DFT results

formula & symmetry & system & method & result \\
\hline
PdIn3Zn4 & P4/mmm & - & HISS & lowest zone-centre optic mode frequency (negative when imaginary) -27.33 cm^-1 \\
CaLaPrZn & I4/mmm & - & PBEsol+SOC & net magnetic moment μ 0.68 μ_B/atom \\
Ga$_4$GeAs$_2$Se & I$\bar{4}$2m & on the lattice of Ga4GeSb2Se & MGGAC & calculated lowest direct band-gap energy E$_{dir}$ 1.004 eV \\
ordered AgScS$_{1.5}$Se$_{0.5}$ & C2 & +1% biaxial strain in the (001) plane & PBEsol0 & calculated E$_g$ 3.34 eV \\
C$_5$P$_4$ & R3c & at 0.5 GPa & r2SCAN+D3(BJ) & volumetric change -6.011 % \\
Pd3Ag & C2/m & - & r²SCAN & calculated E$_g$ 0.00 eV \\
La2AsTe & R-3m & - & r²SCAN & lowest zone-centre optic mode frequency (negative when imaginary) 97.48 cm^-1 \\
TiZrTaSe$_6$ & P3m1 & +1.5% biaxial strain in the (0001) plane, other dimensions held & optB88-vdW & DOS within ~0.2 eV of E$_F$ 0.413 states/eV per atom \\